Crystal; Space group; Functional; Result
ThZn4; I4/mmm; DFT-r2SCAN; "interband ε2 at 0.5 eV 53; interband ε2 at 0.75 eV 31; interband ε2 at 1 eV 28; interband ε2 at 1.25 eV 24; interband ε2 at 1.5 eV 22; interband ε2 at 2 eV 20"
Hf3Ir7Si4; C2/m; DFT-r2SCAN; "interband ε2 at 3 eV 17; interband ε2 at 5 eV 9.9"